Compound; Symmetry; Method; Result; experiment
CdRb2SiTe4; I-42m, tetragonal; r²SCAN+rVV10; "calculated density 4.94 g cm⁻³; energy relative to competing phases -28 meV per atom; energy of cohesion 2.98 eV/atom"; -
As2Se3; R-3m; HSE; theoretical energy band gap 0.6 eV; As2Se3 (amorphous): optical gap 1.73 eV (300 K, bulk glass)
InO; I4/mmm; GGA-PBEsol; formation energy per atom -1.4 eV/atom; -
Ge12Pt4Y; Im-3, cubic; GGA-PBEsol; formation energy per atom -0.4 eV/atom; -